DFT results

With G₀W₀@r²SCAN + r²SCAN+rVV10 relaxation energies, we obtain for Pt in an interstitial position (Ptᵢ) in InP (remark: a lower state may be missing; spin-orbit coupling matters here, and is left out; less sure for a partly filled d or f shell; not converged with the cell's size; not checked against measurements) a (0/+) defect level above the top of the valence band of 0.43 eV. Calculations on N on an outer site of S in free-standing monolayer TiS3 with r²SCAN+rVV10 (remark: such values missed their lab check) yield a (0/+) defect level above the top of the valence band of -0.51 eV, a (0/+) defect level below the bottom of the conduction band of 1.03 eV, a (+1/0) charge transition level relative to the vacuum level of -6.10 eV, a (−/0) defect level above the top of the valence band of 0.32 eV, a (−/0) defect level below the bottom of the conduction band of 0.20 eV and a (0/-1) charge transition level relative to the vacuum level of -5.27 eV. With HSE, we obtain for substitutional Ru on the Li site (Ru_Li) in LiNbO3-type LiTaO₃ (remark: less sure for a partly filled d or f shell; the host's gap is unsure) a (3+/4+) defect level above the top of the valence band of 1.80 eV, a (3+/4+) defect level below the bottom of the conduction band of 3.69 eV, a (2+/3+) defect level above the top of the valence band of 2.48 eV, a (2+/3+) defect level below the bottom of the conduction band of 3.01 eV, a (+/2+) defect level above the top of the valence band of 3.05 eV and a (+/2+) defect level below the bottom of the conduction band of 2.44 eV. With HSE, we obtain for Co in an interstitial position (Coᵢ) in ZrO₂ in P4₂/nmc (remark: a lower state may be missing; less sure for a partly filled d or f shell; the host's gap may be too narrow; this method missed its lab check) a (5+/6+) defect level above the top of the valence band of 1.17 eV, a (5+/6+) defect level below the bottom of the conduction band of 4.57 eV, a (3+/5+) defect level above the top of the valence band of 1.73 eV, a (3+/5+) defect level below the bottom of the conduction band of 4.00 eV, a (2+/3+) defect level above the top of the valence band of 2.25 eV and a (2+/3+) defect level below the bottom of the conduction band of 3.49 eV.